Relaxed structures from a DFT study of an O vacancy near the interface of amorphous HfO2 on monolayer WSe2

They can include metastable forms and reference structures, such as a clean host or a free molecule. Learned potentials proposed many of the starting structures, and made any amorphous part.

A reaction's end (H10Hf50O103Se32W16), relaxed in r2SCAN+rVV10:
211
Lattice="13.1978 0 0 0 11.4296 0 0 0 20.1295" pbc="T T T"
Se 8.665 0.643 1.535
Se 6.981 3.495 1.52
Se 10.328 3.492 1.538
Se 5.289 6.36 1.545
Se 8.65 6.384 1.518
Se 7.008 9.247 1.548
Se 2.016 0.634 1.61
Se 11.957 0.647 1.581
Se 5.317 0.667 1.585
Se 0.389 3.493 1.574
Se 3.65 3.47 1.592
Se 2.02 6.365 1.587
Se 11.961 6.354 1.56
Se 0.387 9.22 1.58
Se 10.317 9.232 1.556
Se 3.646 9.259 1.598
W 11.937 2.549 3.245
W 5.34 2.576 3.232
W 8.657 2.556 3.185
W 0.374 5.399 3.243
W 3.66 5.393 3.227
W 6.992 5.414 3.166
W 10.296 5.404 3.194
W 5.329 8.291 3.191
W 8.654 8.282 3.199
W 11.939 8.256 3.235
W 7.009 11.148 3.214
W 10.298 11.13 3.232
W 2.016 2.536 3.269
W 2.028 8.269 3.254
W 0.38 11.112 3.275
W 3.679 11.134 3.273
Se 7.03 3.529 4.839
Se 5.341 6.368 4.818
Se 8.633 6.36 4.837
Se 2.029 0.636 4.949
Se 5.375 0.684 4.91
Se 8.649 0.671 4.883
Se 11.924 0.651 4.925
Se 0.365 3.51 4.926
Se 3.672 3.502 4.907
Se 10.272 3.517 4.878
Se 2.016 6.353 4.897
Se 11.915 6.35 4.903
Se 0.375 9.199 4.929
Se 3.698 9.206 4.91
Se 6.996 9.225 4.86
Se 10.285 9.217 4.896
H 5.798 6.737 7.049
H 2.804 5.741 7.199
H 4.93 10.041 7.158
O 5.473 3.482 7.266
H 8.497 7.059 7.315
H 0.394 0.376 7.524
H 5.534 10.348 7.559
O 3.526 6.132 7.709
O 0.152 10.877 7.688
O 0.975 2.093 7.767
O 10.995 2.498 7.828
O 6.118 6.377 7.889
O 8.411 7.749 7.987
Hf 5.985 1.786 8.127
O 2.827 9.388 8.212
O 4.114 0.966 8.317
O 7.939 1.33 8.467
O 13.103 5.046 8.503
O 1.044 7.685 8.547
Hf 12.71 3.163 8.622
Hf 4.999 4.755 8.721
O 11.947 8.665 8.912
O 10.689 6.413 9.027
Hf 2.425 1.899 9.086
O 3.183 3.812 9.119
Hf 2.982 7.545 9.149
Hf 0.668 9.675 9.099
Hf 10.02 8.283 9.304
Hf 4.136 10.495 9.264
Hf 9.952 2.018 9.367
O 5.023 8.552 9.402
Hf 6.851 7.505 9.487
O 8.776 3.741 9.598
Hf 12.742 6.707 9.565
O 5.81 2.981 9.719
O 9.87 11.25 9.714
O 8.11 9.233 9.845
O 2.127 11.405 9.776
Hf 7.787 11.244 9.91
O 0.867 2.925 10.23
O 6.499 5.531 10.173
O 4.064 6.039 10.229
O 11.789 1.343 10.261
O 11.301 3.64 10.328
Hf 9.925 5.192 10.586
O 1.632 6.258 10.607
O 2.23 9.043 10.64
O 8.797 7.051 10.712
O 13.074 10.585 10.915
Hf 7.315 3.328 11.027
Hf 2.38 4.38 10.989
O 8.385 1.454 11.098
O 3.194 2.127 11.11
O 13.111 8.022 11.211
O 10.49 8.996 11.213
O 4.259 10.768 11.345
Hf 11.18 11.111 11.334
O 11.566 6.07 11.4
O 6.404 7.853 11.599
O 7.035 10.51 11.684
Hf 12.66 2.652 11.809
Hf 1.73 10.988 11.816
Hf 5.236 6.078 11.896
O 8.865 4.354 12.114
Hf 1.711 7.742 12.148
Hf 8.447 8.755 12.075
O 6.293 1.924 12.308
Hf 4.393 1.293 12.413
O 0.887 4.252 12.376
O 3.767 4.683 12.391
O 3.818 7.809 12.447
O 6.347 4.459 12.508
O 0.771 1.245 12.648
Hf 5.267 9.376 12.594
O 11.258 1.245 12.724
Hf 11.689 7.656 12.665
O 9.358 10.668 12.878
Hf 7.636 0.526 13.134
O 1.366 9.507 13.169
O 11.797 3.709 13.345
O 2.958 0.167 13.353
O 9.733 8.047 13.501
O 0.429 7.117 13.629
O 5.599 11.303 13.618
O 7.146 8.953 13.714
O 11.9 9.533 13.668
O 8.56 2.254 13.79
Hf 7.846 4.228 13.931
O 3.691 2.477 13.982
Hf 0.045 5.052 14.136
O 7.976 6.228 14.095
O 5.221 6.307 14.065
Hf 10.537 2.404 14.244
O 11.438 6.19 14.155
Hf 4.264 4.361 14.431
Hf 1.876 1.527 14.459
O 2.658 5.605 14.587
O 4.787 9.002 14.619
O 0.698 3.132 14.836
Hf 10.222 10.037 14.784
O 6.229 3.874 15.065
O 9.605 4.259 15.137
Hf 6.633 7.539 15.082
Hf 0.331 9.396 15.056
O 7.704 11.356 15.114
Hf 9.749 6.491 15.158
O 10.239 0.652 15.28
Hf 3.489 7.293 15.264
O 1.214 11.24 15.44
Hf 5.624 10.732 15.555
O 2.056 8.6 15.787
O 10.161 8.346 15.936
O 11.927 10.299 16.038
O 11.506 2.6 16.097
O 13.15 5.188 16.159
O 7.943 6.843 16.437
O 5.188 7.111 16.41
O 2.287 2.077 16.478
O 4.216 3.988 16.531
O 6.063 1.134 16.635
O 6.675 9.345 16.586
O 12.887 8.009 16.831
O 4.008 11.066 16.804
Hf 8.303 0.777 16.94
O 8.125 2.861 16.866
Hf 0.242 3.218 16.897
Hf 11.401 0.579 17.129
Hf 6.19 3.392 17.064
O 10.2 5.837 17.096
O 2.945 6.582 17.082
O 9.609 10.603 17.142
Hf 10.092 3.725 17.257
Hf 1.944 0.143 17.404
O 0.084 1.187 17.598
Hf 1.679 8.007 17.839
Hf 10.81 8.909 17.789
Hf 12.373 6.122 17.909
O 9.964 1.683 17.986
O 6.449 5.134 18.039
Hf 3.209 3.114 18.087
O 11.897 4.096 18.168
Hf 4.736 6.474 18.229
Hf 8.17 6.429 18.318
O 1.385 9.952 18.32
Hf 5.078 0.499 18.415
O 1.416 3.77 18.372
O 7.31 0.052 18.537
Hf 7.084 9.426 18.542
O 8.871 8.371 18.592
O 5.227 2.576 18.655
O 11.723 10.556 18.708
O 3.113 1.123 18.787
O 9.002 4.566 18.922
O 0.802 6.613 18.888
O 11.275 7.414 18.937
O 6.461 7.493 18.904
O 3.605 8.083 18.928
H 12.664 10.438 18.941
O 3.623 4.97 19.142
H 4.11 8.916 19.146
H 2.701 5.287 19.232
O 5.26 10.085 19.152
H 8.467 3.978 19.472

A reaction's end (H10Hf50O103Se32W16), relaxed in r2SCAN+rVV10:
211
Lattice="13.1978 0 0 0 11.4296 0 0 0 20.1295" pbc="T T T"
Se 8.666 0.643 1.535
Se 6.982 3.495 1.52
Se 10.329 3.492 1.538
Se 5.29 6.36 1.545
Se 8.651 6.384 1.517
Se 7.009 9.247 1.548
Se 2.017 0.633 1.61
Se 11.958 0.647 1.581
Se 5.318 0.666 1.585
Se 0.39 3.493 1.574
Se 3.651 3.47 1.592
Se 2.021 6.364 1.587
Se 11.962 6.354 1.56
Se 0.388 9.22 1.579
Se 10.318 9.232 1.555
Se 3.647 9.258 1.598
W 11.938 2.549 3.245
W 5.341 2.576 3.232
W 8.658 2.556 3.185
W 0.375 5.398 3.243
W 3.662 5.392 3.227
W 6.993 5.413 3.166
W 10.297 5.404 3.194
W 5.33 8.29 3.191
W 8.655 8.281 3.199
W 11.94 8.255 3.234
W 7.011 11.148 3.214
W 10.299 11.13 3.232
W 2.017 2.536 3.269
W 2.029 8.269 3.254
W 0.381 11.112 3.275
W 3.681 11.134 3.273
Se 7.031 3.529 4.839
Se 5.342 6.367 4.818
Se 8.634 6.359 4.837
Se 2.03 0.636 4.949
Se 5.376 0.684 4.91
Se 8.65 0.671 4.883
Se 11.925 0.651 4.925
Se 0.366 3.51 4.925
Se 3.673 3.502 4.907
Se 10.273 3.517 4.878
Se 2.017 6.353 4.896
Se 11.916 6.35 4.903
Se 0.376 9.199 4.929
Se 3.699 9.206 4.909
Se 6.997 9.225 4.86
Se 10.286 9.217 4.896
H 5.797 6.738 7.049
H 2.804 5.741 7.199
H 4.93 10.041 7.158
O 5.473 3.483 7.266
H 8.497 7.059 7.315
H 0.394 0.376 7.524
H 5.534 10.348 7.559
O 3.526 6.132 7.709
O 0.151 10.877 7.688
O 0.975 2.093 7.767
O 10.994 2.498 7.828
O 6.117 6.377 7.889
O 8.41 7.75 7.987
Hf 5.984 1.786 8.127
O 2.826 9.388 8.211
O 4.113 0.967 8.317
O 7.939 1.33 8.466
O 13.102 5.046 8.503
O 1.044 7.685 8.547
Hf 12.71 3.163 8.622
Hf 4.999 4.756 8.721
O 11.947 8.665 8.912
O 10.688 6.413 9.027
Hf 2.425 1.899 9.086
O 3.183 3.812 9.119
Hf 2.982 7.545 9.149
Hf 0.668 9.675 9.099
Hf 10.02 8.283 9.304
Hf 4.136 10.495 9.264
Hf 9.951 2.019 9.367
O 5.022 8.552 9.402
Hf 6.851 7.505 9.487
O 8.775 3.742 9.598
Hf 12.742 6.707 9.565
O 5.81 2.981 9.719
O 9.87 11.25 9.714
O 8.11 9.234 9.845
O 2.127 11.405 9.776
Hf 7.787 11.244 9.91
O 0.866 2.926 10.23
O 6.498 5.531 10.173
O 4.063 6.039 10.229
O 11.789 1.344 10.26
O 11.301 3.641 10.328
Hf 9.925 5.193 10.586
O 1.632 6.258 10.606
O 2.229 9.043 10.64
O 8.797 7.051 10.712
O 13.073 10.585 10.915
Hf 7.315 3.328 11.027
Hf 2.38 4.38 10.989
O 8.384 1.454 11.098
O 3.193 2.127 11.11
O 13.111 8.022 11.21
O 10.489 8.996 11.213
O 4.259 10.768 11.345
Hf 11.18 11.111 11.334
O 11.566 6.07 11.4
O 6.404 7.853 11.599
O 7.035 10.51 11.684
Hf 12.659 2.652 11.809
Hf 1.73 10.989 11.816
Hf 5.235 6.078 11.896
O 8.864 4.354 12.114
Hf 1.711 7.742 12.148
Hf 8.446 8.755 12.075
O 6.292 1.925 12.309
Hf 4.393 1.293 12.413
O 0.887 4.252 12.376
O 3.767 4.683 12.391
O 3.818 7.809 12.447
O 6.347 4.459 12.508
O 0.771 1.246 12.648
Hf 5.267 9.376 12.594
O 11.258 1.245 12.724
Hf 11.689 7.657 12.665
O 9.357 10.668 12.878
Hf 7.636 0.526 13.134
O 1.366 9.507 13.168
O 11.797 3.709 13.345
O 2.957 0.167 13.353
O 9.732 8.047 13.501
O 0.428 7.117 13.629
O 5.599 11.303 13.618
O 7.146 8.953 13.714
O 11.9 9.533 13.667
O 8.56 2.254 13.79
Hf 7.845 4.228 13.931
O 3.69 2.477 13.982
Hf 0.044 5.052 14.136
O 7.975 6.228 14.095
O 5.221 6.308 14.064
Hf 10.537 2.404 14.244
O 11.438 6.19 14.155
Hf 4.264 4.361 14.431
Hf 1.875 1.528 14.459
O 2.658 5.605 14.587
O 4.787 9.002 14.619
O 0.698 3.132 14.836
Hf 10.221 10.037 14.784
O 6.229 3.874 15.065
O 9.605 4.26 15.137
Hf 6.632 7.539 15.082
Hf 0.331 9.396 15.056
O 7.703 11.356 15.114
Hf 9.748 6.491 15.158
O 10.239 0.653 15.28
Hf 3.489 7.293 15.264
O 1.213 11.241 15.44
Hf 5.624 10.733 15.555
O 2.055 8.6 15.787
O 10.161 8.346 15.936
O 11.927 10.3 16.038
O 11.505 2.6 16.097
O 13.15 5.188 16.158
O 7.943 6.844 16.437
O 5.187 7.111 16.41
O 2.287 2.078 16.478
O 4.215 3.988 16.53
O 6.063 1.135 16.635
O 6.674 9.345 16.586
O 12.887 8.009 16.831
O 4.008 11.066 16.804
Hf 8.302 0.777 16.94
O 8.125 2.861 16.866
Hf 0.242 3.218 16.897
Hf 11.4 0.579 17.129
Hf 6.19 3.392 17.064
O 10.199 5.837 17.096
O 2.945 6.582 17.082
O 9.609 10.603 17.142
Hf 10.092 3.725 17.257
Hf 1.943 0.144 17.404
O 0.083 1.187 17.598
Hf 1.679 8.008 17.839
Hf 10.81 8.909 17.789
Hf 12.372 6.122 17.909
O 9.964 1.683 17.986
O 6.449 5.134 18.039
Hf 3.209 3.114 18.087
O 11.897 4.096 18.168
Hf 4.736 6.474 18.229
Hf 8.17 6.429 18.318
O 1.385 9.952 18.32
Hf 5.078 0.499 18.415
O 1.415 3.771 18.372
O 7.31 0.053 18.537
Hf 7.084 9.426 18.542
O 8.871 8.371 18.592
O 5.227 2.576 18.655
O 11.723 10.556 18.708
O 3.113 1.124 18.787
O 9.002 4.567 18.922
O 0.802 6.613 18.888
O 11.275 7.414 18.937
O 6.461 7.493 18.903
O 3.605 8.084 18.928
H 12.663 10.439 18.941
O 3.623 4.97 19.142
H 4.11 8.916 19.146
H 2.7 5.287 19.232
O 5.26 10.085 19.152
H 8.466 3.978 19.472

A reaction's end (H10Hf50O103Se32W16), relaxed in r2SCAN+rVV10:
211
Lattice="13.1978 0 0 0 11.4296 0 0 0 20.1295" pbc="T T T"
Se 8.644 0.643 1.543
Se 6.96 3.49 1.525
Se 10.305 3.489 1.547
Se 5.269 6.359 1.545
Se 8.631 6.382 1.523
Se 1.995 0.634 1.615
Se 11.935 0.646 1.588
Se 5.298 0.664 1.588
Se 0.367 3.491 1.58
Se 3.63 3.465 1.597
Se 1.997 6.365 1.59
Se 11.939 6.354 1.566
Se 0.367 9.219 1.587
Se 6.99 9.246 1.552
Se 10.296 9.231 1.563
Se 3.626 9.258 1.599
W 5.32 2.571 3.239
W 8.633 2.555 3.194
W 0.352 5.398 3.247
W 3.637 5.39 3.227
W 6.971 5.41 3.167
W 10.276 5.403 3.201
W 5.31 8.29 3.191
W 8.632 8.28 3.206
W 11.918 8.254 3.241
W 6.987 11.144 3.219
W 10.276 11.129 3.24
W 1.995 2.535 3.275
W 11.916 2.548 3.253
W 2.011 8.271 3.26
W 0.36 11.112 3.28
W 3.661 11.132 3.275
Se 7.004 3.53 4.847
Se 5.317 6.366 4.811
Se 8.61 6.356 4.84
Se 11.903 0.649 4.932
Se 5.351 0.673 4.915
Se 8.626 0.668 4.89
Se 0.345 3.51 4.931
Se 3.654 3.501 4.912
Se 10.25 3.516 4.886
Se 11.894 6.349 4.909
Se 1.996 6.352 4.898
Se 0.356 9.198 4.935
Se 3.686 9.208 4.916
Se 6.97 9.224 4.867
Se 10.263 9.216 4.903
Se 2.01 0.633 4.952
H 5.777 6.757 7.003
H 2.77 5.703 7.194
O 5.482 3.415 7.308
H 8.497 7.042 7.303
H 0.362 0.35 7.549
O 3.495 6.12 7.68
O 0.1 10.86 7.727
O 0.963 2.066 7.764
O 10.982 2.478 7.839
O 6.099 6.394 7.842
O 8.412 7.733 7.976
O 2.78 9.386 8.196
Hf 5.945 1.773 8.27
O 4.104 0.881 8.362
O 7.926 1.308 8.438
O 13.099 5.023 8.499
O 1.014 7.668 8.535
Hf 12.7 3.141 8.621
H 6.119 10.793 8.585
Hf 5.001 4.779 8.691
O 11.923 8.643 8.914
O 10.676 6.383 9.017
Hf 2.411 1.893 9.084
O 3.172 3.792 9.079
Hf 2.939 7.495 9.135
Hf 0.616 9.649 9.129
Hf 10.002 8.252 9.31
Hf 4.031 10.423 9.288
Hf 9.943 2.014 9.387
O 4.964 8.52 9.359
Hf 6.828 7.53 9.452
O 8.764 3.731 9.607
Hf 12.725 6.678 9.563
O 5.79 3.14 9.765
O 8.104 9.221 9.833
O 9.825 11.266 9.776
O 2.098 11.396 9.799
Hf 7.752 11.248 9.875
H 6.066 0.846 10.074
O 6.477 5.627 10.142
O 0.87 2.904 10.224
O 4.019 5.985 10.221
O 11.778 1.338 10.271
O 11.301 3.638 10.33
Hf 9.916 5.184 10.59
O 1.621 6.253 10.588
O 2.251 9.037 10.61
O 8.81 7.048 10.725
O 13.05 10.579 10.94
Hf 2.407 4.371 10.973
O 8.393 1.46 11.132
O 3.21 2.133 11.1
Hf 7.325 3.288 11.057
O 13.121 8.029 11.189
O 10.489 8.998 11.216
O 4.269 10.729 11.347
O 11.566 6.076 11.39
Hf 11.155 11.114 11.366
O 6.392 7.878 11.577
O 7.063 10.499 11.692
Hf 12.662 2.655 11.809
Hf 1.702 10.999 11.835
Hf 5.238 6.086 11.874
O 8.878 4.334 12.121
Hf 1.716 7.741 12.138
Hf 8.448 8.758 12.068
Hf 4.417 1.281 12.393
O 6.305 1.973 12.412
O 0.9 4.251 12.358
O 3.782 4.677 12.386
O 3.817 7.799 12.437
O 6.377 4.502 12.489
Hf 5.274 9.365 12.606
O 0.774 1.25 12.655
O 11.274 1.25 12.741
Hf 11.692 7.663 12.658
O 9.38 10.673 12.887
Hf 7.648 0.53 13.137
O 1.374 9.499 13.163
O 2.967 0.176 13.337
O 11.808 3.717 13.342
O 9.741 8.052 13.503
O 0.442 7.105 13.606
O 5.607 11.29 13.613
O 7.154 8.938 13.715
O 11.912 9.529 13.677
O 8.583 2.25 13.817
Hf 7.856 4.222 13.933
O 3.709 2.471 13.968
Hf 0.06 5.052 14.126
O 7.992 6.222 14.099
O 11.451 6.198 14.148
O 5.23 6.312 14.052
Hf 10.553 2.409 14.256
Hf 4.276 4.358 14.418
Hf 1.898 1.535 14.46
O 2.667 5.596 14.584
O 4.792 8.996 14.625
O 0.712 3.133 14.83
Hf 10.229 10.038 14.793
O 6.236 3.883 15.061
O 9.621 4.265 15.14
Hf 6.643 7.527 15.082
Hf 0.338 9.397 15.069
O 7.716 11.345 15.113
Hf 9.763 6.492 15.157
O 10.25 0.654 15.292
Hf 3.498 7.284 15.261
O 1.229 11.241 15.436
Hf 5.635 10.729 15.553
O 2.07 8.597 15.779
O 10.173 8.347 15.943
O 11.936 10.302 16.047
O 11.519 2.602 16.104
O 13.16 5.188 16.149
O 7.956 6.842 16.441
O 5.198 7.095 16.407
O 2.3 2.079 16.474
O 4.225 3.984 16.526
O 6.075 1.137 16.628
O 6.679 9.34 16.588
O 12.909 8.009 16.815
O 4.019 11.069 16.801
Hf 8.312 0.783 16.935
O 8.135 2.867 16.863
Hf 0.255 3.222 16.893
Hf 11.41 0.583 17.137
Hf 6.198 3.394 17.059
O 10.213 5.841 17.099
O 2.954 6.578 17.081
O 9.613 10.606 17.149
Hf 10.104 3.73 17.261
Hf 1.953 0.146 17.403
O 0.096 1.19 17.597
Hf 1.691 8.008 17.834
Hf 10.806 8.915 17.798
Hf 12.383 6.128 17.898
O 9.971 1.688 17.99
O 6.457 5.133 18.042
Hf 3.221 3.116 18.086
O 11.912 4.103 18.166
Hf 4.744 6.473 18.23
Hf 8.174 6.429 18.322
O 1.393 9.952 18.313
Hf 5.089 0.501 18.411
O 1.427 3.772 18.369
O 7.316 0.055 18.532
Hf 7.09 9.428 18.542
O 8.878 8.372 18.6
O 5.238 2.577 18.652
O 11.729 10.559 18.715
O 3.123 1.125 18.784
O 9.011 4.569 18.925
O 0.81 6.616 18.882
O 11.292 7.421 18.934
O 6.467 7.494 18.904
O 3.615 8.086 18.923
H 12.669 10.438 18.947
O 3.633 4.968 19.144
H 4.12 8.918 19.145
H 2.71 5.284 19.234
O 5.268 10.088 19.153
H 8.479 3.979 19.475

A reaction's end (H10Hf50O103Se32W16), relaxed in r2SCAN+rVV10:
211
Lattice="13.1978 0 0 0 11.4296 0 0 0 20.1295" pbc="T T T"
Se 8.666 0.622 1.525
Se 6.984 3.471 1.515
Se 10.331 3.466 1.526
Se 5.294 6.341 1.539
Se 11.969 6.325 1.54
Se 8.651 6.36 1.502
Se 7.008 9.231 1.538
Se 10.322 9.209 1.535
Se 2.026 0.611 1.604
Se 5.321 0.647 1.582
Se 11.965 0.626 1.567
Se 3.657 3.449 1.586
Se 0.396 3.47 1.562
Se 2.03 6.346 1.58
Se 0.403 9.2 1.565
Se 3.656 9.24 1.596
W 8.661 2.533 3.177
W 11.943 2.527 3.232
W 5.345 2.553 3.229
W 0.38 5.376 3.229
W 3.667 5.372 3.221
W 6.997 5.391 3.158
W 10.301 5.382 3.178
W 11.952 8.228 3.208
W 2.038 8.251 3.25
W 5.337 8.27 3.188
W 8.654 8.257 3.179
W 7.014 11.126 3.209
W 10.303 11.108 3.213
W 2.021 2.515 3.26
W 0.386 11.09 3.262
W 3.687 11.114 3.272
Se 7.036 3.508 4.834
Se 5.348 6.345 4.812
Se 8.641 6.34 4.822
Se 2.03 0.615 4.942
Se 8.658 0.646 4.874
Se 11.927 0.627 4.911
Se 5.381 0.657 4.911
Se 0.369 3.489 4.915
Se 3.675 3.481 4.9
Se 10.279 3.497 4.866
Se 2.02 6.332 4.887
Se 11.92 6.329 4.884
Se 0.377 9.176 4.916
Se 3.711 9.187 4.912
Se 7.005 9.203 4.855
Se 10.296 9.183 4.852
H 5.766 6.731 7.055
H 2.775 5.718 7.21
O 5.455 3.463 7.265
H 8.487 6.944 7.364
H 9.785 9.733 7.412
H 0.368 0.364 7.536
O 3.508 6.115 7.7
O 0.116 10.87 7.71
O 0.964 2.09 7.777
O 10.983 2.481 7.853
O 6.09 6.366 7.891
H 10.091 10.216 7.911
O 8.4 7.665 8.003
Hf 5.973 1.756 8.118
O 2.845 9.42 8.203
O 4.094 0.948 8.323
O 7.932 1.328 8.47
O 13.096 5.04 8.507
O 1.055 7.688 8.547
Hf 12.7 3.157 8.635
Hf 4.991 4.738 8.72
O 11.963 8.649 8.926
O 10.689 6.413 9.023
Hf 2.415 1.9 9.092
O 3.174 3.816 9.136
Hf 2.997 7.555 9.122
Hf 0.663 9.672 9.116
Hf 10.021 8.288 9.284
Hf 4.11 10.501 9.301
Hf 9.944 2.036 9.408
O 5.034 8.586 9.357
Hf 6.84 7.502 9.477
O 8.766 3.758 9.602
Hf 12.744 6.706 9.567
O 5.798 2.963 9.713
O 8.108 9.24 9.816
O 9.864 11.292 9.774
O 2.103 11.414 9.792
Hf 7.771 11.247 9.908
O 0.859 2.93 10.241
O 6.503 5.512 10.175
O 4.088 6.085 10.21
O 11.797 1.354 10.29
O 11.287 3.647 10.342
Hf 9.914 5.209 10.588
O 1.64 6.256 10.609
O 2.249 9.044 10.628
O 8.793 7.062 10.718
O 13.071 10.583 10.93
Hf 7.291 3.352 11.022
Hf 2.361 4.379 10.999
O 8.352 1.473 11.101
O 3.183 2.12 11.118
O 13.122 8.028 11.207
O 10.487 9.004 11.203
O 11.565 6.081 11.398
O 4.249 10.771 11.361
Hf 11.181 11.116 11.368
O 6.395 7.862 11.583
O 7.034 10.514 11.682
Hf 12.651 2.659 11.824
Hf 1.721 11.006 11.831
Hf 5.232 6.09 11.893
O 8.854 4.364 12.115
Hf 1.72 7.747 12.141
Hf 8.449 8.758 12.064
O 6.281 1.949 12.33
Hf 4.388 1.304 12.427
O 0.879 4.254 12.389
O 3.762 4.699 12.382
O 6.336 4.474 12.52
O 3.82 7.818 12.456
Hf 5.27 9.379 12.604
O 0.765 1.253 12.662
Hf 11.692 7.667 12.66
O 11.258 1.252 12.751
O 9.359 10.681 12.877
Hf 7.632 0.543 13.128
O 1.369 9.512 13.168
O 2.954 0.179 13.369
O 11.788 3.723 13.355
O 9.734 8.057 13.494
O 0.433 7.12 13.622
O 5.6 11.309 13.619
O 7.144 8.949 13.704
O 11.897 9.552 13.657
O 8.56 2.263 13.8
Hf 7.848 4.237 13.93
O 3.684 2.494 13.985
Hf 0.038 5.064 14.143
O 7.979 6.238 14.096
O 5.223 6.322 14.064
O 11.439 6.207 14.156
Hf 10.533 2.417 14.26
Hf 4.274 4.374 14.428
Hf 1.873 1.541 14.47
O 2.665 5.611 14.589
O 4.788 9.012 14.626
O 0.692 3.143 14.845
Hf 10.217 10.052 14.784
O 6.234 3.888 15.071
O 9.605 4.271 15.143
Hf 6.635 7.546 15.086
Hf 0.33 9.411 15.054
O 7.705 11.357 15.11
Hf 9.749 6.502 15.16
O 10.22 0.666 15.303
Hf 3.489 7.301 15.265
O 1.212 11.249 15.446
Hf 5.627 10.742 15.557
O 2.049 8.605 15.786
O 10.154 8.361 15.932
O 11.923 10.317 16.028
O 11.505 2.608 16.107
O 13.148 5.199 16.165
O 7.944 6.845 16.44
O 5.187 7.114 16.411
O 2.287 2.086 16.483
O 4.218 3.994 16.529
O 6.066 1.144 16.632
O 6.679 9.35 16.583
O 12.877 8.024 16.835
O 4.009 11.076 16.805
Hf 8.308 0.786 16.934
O 8.129 2.868 16.868
Hf 0.242 3.228 16.905
Hf 11.4 0.586 17.142
Hf 6.193 3.4 17.066
O 10.203 5.848 17.099
O 2.944 6.591 17.083
O 9.61 10.609 17.161
Hf 10.093 3.734 17.265
Hf 1.946 0.153 17.41
O 0.085 1.197 17.605
Hf 1.678 8.017 17.839
Hf 10.812 8.914 17.788
Hf 12.37 6.131 17.916
O 9.965 1.693 17.996
O 6.447 5.141 18.045
Hf 3.213 3.123 18.089
O 11.898 4.106 18.176
Hf 4.736 6.483 18.231
Hf 8.168 6.435 18.323
O 1.384 9.961 18.323
Hf 5.083 0.506 18.415
O 1.419 3.78 18.376
O 7.309 0.061 18.532
Hf 7.09 9.434 18.539
O 8.872 8.373 18.593
O 5.23 2.583 18.656
O 11.737 10.554 18.705
O 3.117 1.132 18.789
O 9.001 4.572 18.925
O 0.802 6.624 18.89
O 11.275 7.424 18.944
O 6.46 7.503 18.902
O 3.604 8.095 18.924
H 12.68 10.432 18.927
O 3.626 4.977 19.143
H 4.112 8.927 19.141
O 5.264 10.091 19.147
H 2.703 5.293 19.234
H 8.467 3.982 19.475
